Computed values

PBEsol on HSE06 geometries gives a scandium–nitrogen defect pair (Sc_Ga–N_i) in GaN (charge 0, spin 1/2, about C1 symmetry, nucleus: Ga with 4 N at 1.91 to 1.95 Å, 2.54 Å from the atom with the most spin) (remark: the isotropic part lacks core polarization) a gallium-69 contact hyperfine constant of 191 MHz and a b(⁶⁹Ga) (axial hf term, A∥ = a + 2b) of 19.8 MHz. PBEsol on HSE06 geometries gives a fluorine–lithium defect pair (F_O–Li_Ga) in monoclinic Ga2O3 (charge +1, spin 1, on the Ga site with 4 O at a mean 1.84 Å and the O site with 3 Ga at a mean 1.91 Å, about Cs symmetry, nucleus: Ga with 4 O at 1.83 to 1.86 Å, 3.31 Å from the atom with the most spin, mean of 2 alike) (remark: the isotropic part lacks core polarization) a gallium-69 contact hyperfine constant of -11.6 MHz and a b(⁶⁹Ga) (axial hf term, A∥ = a + 2b) of 0.36 MHz.